DFT results

Crystal	System	Theory	Remark	Result
Ru(0001) (clean surface)	C atom (in C8H8O2Ru; bonded to 2 H and 2 C; one of 2 alike) of reacted tricarbonyl(1,3-cyclohexadiene)ruthenium (split into C8H8O2Ru (on Ru) and CO (on Ru)), areal coverage of 0.99 per square nanometer	PBEsol ΔSCF on r2SCAN+rVV10 geometries	its lab check passed, but had no case like this; other products may be lower; a charge-transfer final state, so the main line may lie higher	core-level C 1s binding energy (from the Fermi level, calibrated to one measured line) 284.56 eV
amorphous SiO<sub>2</sub> bearing 4.1 OH groups per square nanometer	C atom (in a molecule with no bond to the surface; bonded to N and 2 C; C-N 1.37 Å, C-C 1.40 to 1.41 Å) of intact adsorbed benzotriazole, areal coverage of 0.69 per square nanometer	PBEsol ΔSCF on r2SCAN+rVV10 geometries	its lab check passed, but had no case like this; one small patch, and a learned potential made the glass; the surface is metastable, as it has a lower form	core-level C 1s binding energy (from the vacuum level of the adsorbate-free surface, calibrated to one measured line) 291.19 eV
amorphous Si<sub>3</sub>N<sub>4</sub> (NH<sub>2</sub>: 4.3 nm⁻², NH: 4.3 nm⁻²)	C atom (bonded to 2 H, C and Ga; one of 3 alike) of intact adsorbed GaEt3, areal coverage of 0.86 per square nanometer	PBEsol ΔSCF on r2SCAN+rVV10 geometries	its lab check passed, but had no case like this; one small patch, and a learned potential made the glass; the surface is metastable, as it has a lower form	core-level C 1s binding energy (from the vacuum level of the adsorbate-free surface, calibrated to one measured line) 287.42 eV
clean (-111) face of HfO<sub>2</sub> in the monoclinic phase	C atom (bonded to 2 C and N) of intact adsorbed aniline, areal coverage of 0.76 per square nanometer	PBEsol ΔSCF on r2SCAN+rVV10 geometries	its lab check passed, but had no case like this	core-level C 1s binding energy (from the vacuum level of the adsorbate-free surface, calibrated to one measured line) 291.31 eV
bare amorphous InGaZnO4	C atom (bonded to 3 F and C; C-F 1.33 to 1.39 Å, C-C 1.51 Å) of intact adsorbed hexafluoroacetylacetone (enol), coverage 0.86 per nm²	r2SCAN ΔSCF on r2SCAN+rVV10 geometries	its lab check passed, but had no case like this; one small patch, and a learned potential made the glass; at best metastable, as a reacted form is lower; a bond of the surface opens	core-level C 1s binding energy (from the vacuum level of the adsorbate-free surface, calibrated to one measured line) 298.19 eV
bare Rh(111)	C atom (bonded to 3 H and C; C-C 1.50 Å) of intact adsorbed acetylacetone (enol), coverage 1.01 per nm²	RPBE ΔSCF on r2SCAN+rVV10 geometries	its lab check passed, but had no case like this	core-level C 1s binding energy (from the Fermi level, calibrated to one measured line) 284.51 eV
Mo(110) (clean surface)	C atom (bonded to O and 2 C, and to Mo of the surface; C-O 1.41 Å, C-C 1.47 to 1.51 Å, C-surface Mo 2.22 Å) of intact adsorbed hexafluoroacetylacetone (enol), areal coverage of 0.89 per square nanometer	PBEsol ΔSCF on r2SCAN+rVV10 geometries	its lab check passed, but had no case like this	core-level C 1s binding energy (from the Fermi level, calibrated to one measured line) 285.58 eV
gaseous (bis(trimethylsilyl)amido)diethylindium (InEt2(hmds))	C atom (bonded to 3 H and Si; C-Si 1.88 Å; one of 4 alike), molecule in isolation	RPBE ΔSCF on r2SCAN+rVV10 geometries	its lab check passed, but lacked some of these elements	core-level C 1s binding energy (from the vacuum level, calibrated to one measured line) 289.22 eV; core-level C 1s binding-energy shift (relative to C bonded to 4 H in gaseous CH4) -1.62 eV
Si(100)-(2×1), with one OH and one H on each dimer, and every OH on the same side of the row	C atom (in C4H8O; bonded to 3 H and C) of reacted butanal (inserted into a surface Si-Si bond), coverage 0.85 per nm²	PBEsol ΔSCF on r2SCAN+rVV10 geometries	other products may be lower	core-level C 1s binding energy (from the vacuum level of the adsorbate-free surface, calibrated to one measured line) 289.45 eV
gaseous butanal	C atom (bonded to 2 H and 2 C; C-C 1.52 Å), isolated molecule	r2SCAN ΔSCF on r2SCAN+rVV10 geometries	-	core-level C 1s binding energy (from the vacuum level, calibrated to one measured line) 290.87 eV; core-level C 1s binding-energy shift (relative to C bonded to 4 H in gaseous CH4) 0.03 eV; initial-state part of the C 1s shift (relative to C bonded to 4 H in gaseous CH4) 0.70 eV; final-state (screening) part of the C 1s shift (relative to C bonded to 4 H in gaseous CH4) -0.67 eV
bare NiSi(010), in the setting Pnma, whose b is the shortest axis	C atom (in C4F6, which has no bond to the surface; bonded to F and 2 C; one of 2 alike) of reacted octafluorocyclobutane (split into C4F6 (with no bond to the surface) and 2 × F (on Si)), coverage 0.89 per nm²	r2SCAN ΔSCF on r2SCAN+rVV10 geometries	its lab check passed, but had no case like this; the thin slab distorts; the surface is metastable, as it has a lower form; other products may be lower; a charge-transfer final state, so the main line may lie higher	core-level C 1s binding energy (from the Fermi level, calibrated to one measured line) 287.53 eV
bare (001) surface of C54-TiSi<sub>2</sub>	C atom (bonded to 3 H and C, and to Ti of the surface) of intact adsorbed C2H6, areal coverage of 0.64 per square nanometer	RPBE ΔSCF on r2SCAN+rVV10 geometries	its lab check passed, but had no case like this; the thin slab distorts; the surface is metastable, as it has a lower form	core-level C 1s binding energy (from the Fermi level, calibrated to one measured line) 285.34 eV
Ir(111) (clean surface)	C atom (in C9H15Pt; bonded to 3 H and Pt; C-Pt 2.04 Å; one of 2 alike) of the adsorbed product of the step Pt(MeCp)Me3 → C9H15Pt* + H* (Pt(MeCp)Me3 dissociates at a C-H bond of the ring's methyl), areal coverage of 0.98 per square nanometer	RPBE ΔSCF on r2SCAN+rVV10 geometries	its lab check passed, but had no case like this; the product may have lower forms; a charge-transfer final state, so the main line may lie higher	core-level C 1s binding energy (from the Fermi level, calibrated to one measured line) 284.19 eV
bare RuAl(110)	C atom (in C10H9Co2O4; bonded to C and 2 Co, and to 2 Ru of the surface) of reacted dicobalt hexacarbonyl tert-butylacetylene (split into C10H9Co2O4 (on Al and Ru), 2 × CO (on Ru) and H (on Ru)), coverage 1.00 per nm²	RPBE ΔSCF on r2SCAN+rVV10 geometries	its lab check passed, but had no case like this; other products may be lower	core-level C 1s binding energy (from the Fermi level, calibrated to one measured line) 284.13 eV
clean (-111) face of ZrO<sub>2</sub> in the monoclinic phase	C atom (bonded to O and Mo; one of 5 alike) of intact adsorbed Mo(CO)6, areal coverage of 0.75 per square nanometer	PBEsol ΔSCF on r2SCAN+rVV10 geometries	its lab check passed, but had no case like this	core-level C 1s binding energy (from the vacuum level of the adsorbate-free surface, calibrated to one measured line) 291.92 eV
bare α-Al2O3(0001)	C atom (bonded to 3 H and Si; one of 3 alike) of intact adsorbed SiMe3Cl, coverage 0.73 per nm²	HSE06 ΔSCF on r2SCAN+rVV10 geometries	its lab check passed, but had no case like this; at best metastable, as a reacted form is lower	core-level C 1s binding energy (from the vacuum level of the adsorbate-free surface, calibrated to one measured line) 289.79 eV
bare CoSi<sub>2</sub>(111) slab whose topmost trilayer is Si–Co–Si	C atom (bonded to O and 2 C, and to Si of the surface) of intact adsorbed hexafluoroacetylacetone (enol), areal coverage of 0.91 per square nanometer	r2SCAN ΔSCF on r2SCAN+rVV10 geometries	its lab check passed, but had no case like this	core-level C 1s binding energy (from the Fermi level, calibrated to one measured line) 285.53 eV
bare, unpassivated (110) NiAl	C atom (bonded to 3 H and N; one of 8 alike) of intact adsorbed Zr(NMe2)4, areal coverage of 1.08 per square nanometer	r2SCAN ΔSCF on r2SCAN+rVV10 geometries	its lab check passed, but had no case like this	core-level C 1s binding energy (from the Fermi level, calibrated to one measured line) 285.34 eV
TiN(111) with a complete O monolayer at the would-be N positions and 1/3 ML of H bound to O	C atom (in C5H9N2, which has no bond to the surface; bonded to H and 2 N) of reacted 1,3-dimethylimidazol-2-ylidene (turned into C5H9N2 (with H from the slab, with no bond to the surface)), areal coverage of 1.08 per square nanometer	r2SCAN ΔSCF on r2SCAN+rVV10 geometries	its lab check passed, but had no case like this; an idealized termination; other products may be lower; a charge-transfer final state, so the main line may lie higher	core-level C 1s binding energy (from the Fermi level, calibrated to one measured line) 286.98 eV
Al(111) (clean surface)	C atom (in C2H6In; bonded to 3 H and In; one of 2 alike) of reacted InMe3 (split into C2H6In (on Al) and CH3 (on Al)), areal coverage of 0.91 per square nanometer	r2SCAN ΔSCF on r2SCAN+rVV10 geometries	its lab check passed, but had no case like this; other products may be lower	core-level C 1s binding energy (from the Fermi level, calibrated to one measured line) 283.33 eV
W(110) (clean surface)	C atom (in C4H9S; bonded to 2 H and 2 C; one of 2 alike) of reacted BuSH (split into C4H9S (on W) and H (on W)), areal coverage of 0.88 per square nanometer	PBEsol ΔSCF on r2SCAN+rVV10 geometries	its lab check passed, but had no case like this; other products may be lower	core-level C 1s binding energy (from the Fermi level, calibrated to one measured line) 284.77 eV